According to r2SCAN on HSE06 geometries, the O_N-Hf_Al associate in AlN (charge +1, spin 1/2, about C1 symmetry, nucleus: O with 3 Al at 1.86 to 2.02 Å and 1 Hf at 2.13 Å, part of the defect, 2.13 Å from the atom with the most spin) (remark: in a test radical the isotropic part was over 25% off the all-electron value) has a ¹⁷O Fermi contact term of -76.7 MHz and an anisotropic ¹⁷O hyperfine coupling constant b (A∥ = a + 2b) of -10.2 MHz.
According to HSE06 on r2SCAN geometries, an O atom (bonded to 4 In at 2.12 to 2.43 Å) in amorphous In-Zn oxide (In:Zn = 5:1) (defect-free, quenched sample 4) (remark: such values missed their lab check; a learned potential made the glass) has a ¹⁷O quadrupole coupling constant (C_Q) of 1.76 MHz.
According to rev-vdW-DF2, SiBrCl2* dissociation to SiBrCl* + Cl* over Si-terminated HfSi(210) (lattice constants b < c < a) (remark: this method missed its lab check) has a forward activation barrier from the adsorbed reactant of 0.10 eV.
At the HSE06 level, O_i in amorphous InGaZnO4 with a low mass density of 5.53 g/cm³ (at a site where it rests at charge 0 as a peroxide ion, with O bonded to Zn at 2.06 Å, Ga at 2.28 Å, In at 2.38 Å, and O bonded to Zn at 2.01 Å, In at 2.19 Å) (remark: a learned potential made the glass; not checked against measurements, and a related check on crystals missed; one site in one model) shows a (0/2-) CTL above the VBM of 1.80 eV.
At the DD-PBE0 on HSE06 geometries level, Mo_i in sapphire (Al2O3) (charge +1, spin 1/2, about Ci symmetry, nucleus: Al with 6 O at 1.84 to 1.98 Å, 3.69 Å from the atom with the most spin, mean of 2 alike) (remark: the isotropic part lacks core polarization) shows an isotropic hyperfine parameter a for ²⁷Al of 2.86 MHz and a b(²⁷Al) = (A∥ − A_iso)/2 of 0.54 MHz.
At the DD-PBE0 on HSE06 geometries level, Ag on Si's site in 4H-SiC (P63mc) (4H polytype, charge 0, spin 3/2, on the hexagonal site of Si, about C3v symmetry) shows a net spin magnetization summed over all Ag sites of 0.47 electrons, a net spin magnetization summed over all C sites of 2.30 electrons and a net spin magnetization summed over all Si sites of 0.22 electrons.
According to HSE06 on r2SCAN+rVV10 geometries, a free-standing (100) film of 6 cation layers cut from polar orthorhombic (Pca21) HfO2 (polar axis c, with 2 H2O taken up on each face per 25 Å² cell) (remark: the same calculation in r2SCAN+rVV10 missed its lab check; the bare film is only metastable) has an average adsorption energy E_ads per H2O molecule, referenced to the clean slab (negative if favourable) of -1.187 eV.
At the PBEsol on HSE06 geometries level, Nb_Ga in GaP (charge +1, spin 1/2, about D2d symmetry, nucleus: P with 3 Ga at 2.39 to 2.41 Å and 1 Nb at 2.42 Å, 2.42 Å from the atom with the most spin, mean of 4 alike) (remark: the isotropic part lacks core polarization; in a test radical the isotropic part was over 25% off the all-electron value) shows an isotropic ³¹P hyperfine coupling constant of -39.6 MHz and a b(³¹P) (A∥ = a + 2b) of -2.59 MHz.
At the rev-vdW-DF2//r2SCAN+rVV10 level, a neutral Bi atom on Si's site in clean Si(001)-2×1 with +3.0% in-plane biaxial strain (2.51 nm² cell) (remark: r2SCAN+rVV10 missed its lab check; a bare dimer is flat rather than buckled in some state; includes a rearrangement of the surface; its electronic state is in doubt; on this stretched face a flat dimer may be lower; the reference has a trapped carrier, so it depends on that one's depth) shows an E_seg(9→4), site below a dimer row, negative = favourable of -0.50 eV.
At the r²SCAN level, V_O with added S near the a-HfO2/a-InGaZnO4 interface (5.7 Å into the amorphous HfO2 from interface 1) (remark: one site in one model; a lower structure may be missing; the passivant doesn't stay bonded at the defect; includes a wider rearrangement of the stack; an unsure charge correction; not checked against measurements) shows an Eb(S) at EF = EV of a-InGaZnO4 (vs. free S atom, Eb > 0 means bound) of 10.56 eV, a binding energy with respect to atomic S (positive = exothermic binding) at EF = EV + Eg/2 of amorphous InGaZnO4 of 7.54 eV and a binding energy of S relative to a free S atom (positive if bound), Fermi level at the CBM of amorphous InGaZnO4 of 4.52 eV.
According to harmonic transition-state theory on r2SCAN+rVV10//rev-vdW-DF2, the dissociation of adsorbed CH3CH(CH3)OH into adsorbed CH3CH(CH3)O and H on CH2CHCHCH2-precovered Ru(0001) (2.0 CH2CHCHCH2 per nm²) (1.02 nm² cell) (remark: the same calculation in rev-vdW-DF2 missed its lab check on clean surfaces' barriers; may be too fast, as any rise to the separated fragments isn't counted) has a log10 of the rate constant of the forward reaction in s⁻¹ at 200 °C of 9.0, a log10 of the rate constant of the forward reaction in s⁻¹ at 300 °C of 9.7 and a log10 of the rate constant of the forward reaction in s⁻¹ at 400 °C of 10.2.
According to r²SCAN, an In atom (bonded to 6 O at 2.14 to 2.41 Å) in a-In–Ga–Zn–O with cation ratio In:Ga:Zn = 2:1:2 (defect-free, quenched sample 6) (remark: such values missed their lab check, which had only other elements; a learned potential made the glass) has a quadrupole coupling constant C_Q of ¹¹⁵In of -143 MHz and an EFG tensor asymmetry of 0.85.
At the r²SCAN level, the As PKA in ordered In0.5Ga0.5As (CuAu-ordered zinc blende structure, bonded to 2 Ga and 2 In, 144-atom cell at 0 K, kicked along [-1 0.25 0.08], 41° from pointing at a bonded neighbour, on a line that passes 1.6 Å from the Ga atom 1.9 Å ahead, one trajectory after a recoil of 17.2 eV) (remark: not checked against measurements) shows a stored defect energy after relaxation of 5.57 eV.
At the r²SCAN level, Ar_i migration in IrO2 (P4_2/mnm, no. 136) (remark: not checked against measurements; the small cell strains the saddle, raising its energy) shows a classical energy barrier to three-dimensional migration (no ZPE) of 2.67 eV and a 3D migration energy barrier Em with zero-point correction of 2.66 eV.
According to r2SCAN-D4/SMD//B3LYP-D4 with no outer waters, the reaction [Hg(NH2OH)(H2O)5]²⁺ + NH2OH ⇌ [Hg(NH2OH)2(H2O)3]²⁺ + 2 H2O in aqueous solution (ligand, in any protonation state: hydroxylamine) (remark: the same calculation in ωB97M-V/SMD missed its lab check; the method's mean absolute error on like measurements is 10.1 log units) has a log₁₀ K_bind (25 °C) of 9.0.
At the DD-r2SCAN + one-dimensional multiphonon theory with HSE06 coupling level, S on O's site next to a vacancy of Ga in beta-Ga2O3 (C2/m) (on the Ga site with 4 O neighbours at a mean 1.84 Å and the O site with 3 Ga neighbours at a mean 1.87 Å, net spin 0 μB at charge +1 and 1 μB at charge 0) (remark: one charge is never the lowest (negative U); the same atoms are lower as another defect; a lower electronic state was found; it has rearranged away from the named sites; the host also self-traps holes; such values missed their lab check badly, and real capture can be far faster) shows a direct NMP hole capture cross section, 300 K, charge state 0 of 2.4e-21 cm².
According to r²SCAN, an O atom (bonded to 2 In and 1 Ga; 3.56 Å from the defect) at an O vacancy (charge +2; the missing O was bonded to 2 In and 1 Ga; nearest metals In at 2.1 Å, Ga at 2.2 Å, In at 2.5 Å, In at 2.9 Å and In at 3.1 Å) in amorphous indium gallium oxide with an atomic In:Ga ratio of 1:2 (remark: not checked against measurements; a learned potential made the glass; includes a lasting rearrangement of the glass; without the cell's charged background, about 0.2 eV higher per unit of positive charge; with the core hole its sign may differ) has an initial-state chemical shift of the O 1s binding energy from its mean in the defect-free film of -0.22 eV and an initial-state O 1s core-level binding energy shift relative to the same atom in the defect-free structure of -0.08 eV.
According to r2SCAN+rVV10, Re on Si(111) fully capped with CH3 (one per top Si atom), single-adatom limit (unreacted with the surface) (remark: this method missed its lab check; rests on an intact structure that is metastable against reacting with the surface) has an E_bind vs. free atom (> 0 if bound) of 0.16 eV.
According to r2SCAN on r2SCAN+rVV10 geometries, a surface Si atom (bonded to 3 N, and to C of the adsorbate; 0.3 Å below the adsorbate-free surface's top heavy atom) beside reacted hexafluoroacetylacetone (enol) (split into C5HF6O2 (on N and Si) and H (on N)) on β-Si3N4 (0001) surface without adsorbates (coverage 0.67 per nm²) (remark: the surface is metastable, as it has a lower form; other products may be lower) has an initial-state Bader charge of Si (no core hole) of 2.96 e and a final-state Bader charge of Si, including the core-hole charge of 2.62 e.
According to harmonic transition-state theory on rev-vdW-DF2, the reaction SiCl4* → SiCl3* + Cl* on Co/Si-terminated CoSi(100) precovered with 3.4 CO per nm² (1.17 nm² cell) (remark: this method missed its lab check on clean surfaces' barriers; any barrier to entering the layer is left out; DFT didn't follow the whole path; may be too fast, as any rise to the separated fragments isn't counted) has a log₁₀ of the reaction probability per gas-surface collision at 300 °C, without blocking by the layer of -0.9.
According to HSE06 ΔSCF, an O atom (bonded to 2 Al at 1.77 to 1.79 Å and 1 In at 2.18 Å; 2.6 Å from the defect's centre; 2.2 Å into the amorphous Al2O3 from the interface) at an O vacancy (charge +2; 1.2 Å into the amorphous Al2O3 from the interface) in a stack of amorphous Al2O3 on amorphous In3GaZn2O8 (remark: atoms' shifts narrowly missed their lab check; one small model of the interface; includes a wider rearrangement of the stack) has an O 1s core-level shift relative to the same atom in the defect-free structure of 0.05 eV.
According to HSE06 band edges on the r2SCAN+rVV10 line-up, a short-circuited capacitor of wurtzite Al0.67Sc0.33N (0001) between a Mo(110) bottom electrode and an Al(111) top electrode (8 cation planes thick, ordered alloy with zigzag chains of the rarer cation, bcc Mo and fcc Al strained to fit the film, abrupt single-domain model, polarized away from the top interface) (remark: this method missed its lab check; an electrode reconstructed) has an electron Schottky barrier height with polarization pointing away from the interface of 1.34 eV, an n-type Schottky barrier with polarisation pointing towards the interface of 1.80 eV, a p-type Schottky barrier with polarisation pointing away from the interface of 2.97 eV and a depth of the valence-band maximum below the electrode Fermi level (P toward the interface) of 2.52 eV.
According to PBEsol, a 2-atom Ti cluster on θ-TaN(0001) terminated by one monolayer of NH in the next N positions (lowest form found, including any reaction with the surface) (remark: it reacts with the surface, and a lower structure may well be missing; an idealized termination) has a shortest distance to a surface H atom of 1.80 angstrom.
According to RPBE//rev-vdW-DF2, the reaction NiCp2* + H* → Ni(Cp)* + CpH* on Al-terminated Ni2Al3(10-11) (remark: this method puts whole depositions too far uphill) has an energy change of the surface reaction, each species adsorbed on its own of -2.62 eV.
At the r2SCAN with a full core hole level, an O atom (neighbours Ga at 1.82 Å (which has 4 O), Ga at 1.87 Å (4 O), In at 2.15 Å (5 O)) in amorphous In-Ga-Zn oxide (In:Ga:Zn = 1:3:2) (defect-free, quenched sample 7, 1 eV broadening, energy scale calibrated to ZnO's measured peak) (remark: such values missed their lab check; a learned potential made the glass) shows an E_onset (O K-edge, σ = 0.25 Mb) of 532.55 eV, an O K-edge XAS centroid (528–548 eV) of 538.82 eV, an O K-edge XAS peak position (1st of 3 peaks) of 534.0 eV, an energy of the 2nd of 3 peaks in the O K-edge XANES of 538.0 eV and an O K-edge absorption peak energy (3rd of 3 peaks) of 546.9 eV.
According to PBEsol, a kink in a step parallel to the [1-11] direction on the (110) facet of AlNi (Pm-3m, no. 221) (unreconstructed, from the vicinal (6 5 -2) surface with kinks 8.3 Å apart and terraces 7.7 Å wide, the sort of kink that has 0.5 fewer Al atoms than the crystal and its terraces would have, for the Ni atom with 13 neighbours within 2.98 Å) has an atomic shift from the bulk-truncated position perpendicular to the vicinal plane (positive toward the vacuum) of 0.08 angstrom, a mean signed deviation of bond lengths from their bulk values of 0.2 % and a centroid of the occupied d-projected DOS with respect to EF of -2.09 eV.
At the PBEsol on rescaled r2SCAN geometries level, a free-standing [100] NW (diameter 0.98 nm) of PtSi (Pnma, no. 62) (28 atoms per repeat, as Pt14Si14) (remark: partly reconstructed from the ideal cut) shows a DOS at EF of 0.242 states/(eV atom).
According to r²SCAN, the Ta_Zr-C_O associate in monoclinic O2Zr (P2_1/c, no. 14) (charge -1, on the O site with 4 Zr at 2.15 to 2.27 Å) (remark: such values missed their lab check) has an O 1s EB(defective) − EB(pristine) in the initial-state picture for an atom 5.1 Å from the defect centre of -0.31 eV.
At the transition-state theory on HSE06-D3(BJ)//r2SCAN+rVV10 level, the reaction O-SbI2* + H2O → O-SbI(OH)* + HI (co-reactant's ligand exchange; following O-H* + SbI3 → O-SbI2* + HI; the grafted Sb is bonded to one O of the surface) on α-cristobalite SiO2(101) with 4.9 single silanols per nm² (1.63 nm² cell) (remark: r2SCAN+rVV10 missed its lab check on barriers; a lower path may exist; the products lie above the transition state) shows a log10 k_ads→TS (k in s⁻¹) at 300 °C of 2.7 and a log10 k_ads→TS (k in s⁻¹) at 400 °C of 4.0.
According to r2SCAN-D4//ωB97X-D3(BJ), the encounter complex in the gas-phase protolytic reaction of SiH2I2 with HN(CH3)2 yielding SiH2IN(CH3)2 and HI (singlet) (remark: not checked against measurements) has a H − H(separated reactants) at 298 K of -33.2 kJ mol⁻¹.
According to HSE06, Au_Ti in anatase O2Ti (I4_1/amd, no. 141) has a nearest-neighbour distance dNN of Au (neighbour: O), charge +1 of 1.96 angstrom, an Au displacement from the ideal lattice site, charge state +1 of 0.00 angstrom, a nearest-neighbour distance dNN of Au (neighbour: O), charge -1 of 1.93 angstrom and an Au displacement from the ideal lattice site, charge state -1 of 0.75 angstrom.
According to r2SCAN-D4//rev-vdW-DF2, the sublimation Ag4(C10H17N2)4(s) → Ag4(C10H17N2)4(g) (C10H17N2 has SMILES CC1(C)CC2CC(C)(C)[N-]C2=N1) (molecular crystal, space group Fddd, 2 formula units per primitive cell, an ordered model of a disordered crystal) (remark: the same calculation in rev-vdW-DF2 missed its lab check on differences between like compounds) has a ΔE_sub (static, no vibrations) of 199.3 kJ mol⁻¹, a latent heat of sublimation at 298 K of 194.9 kJ mol⁻¹ and a van der Waals (D4) contribution to the static-lattice sublimation energy of 158.8 kJ mol⁻¹.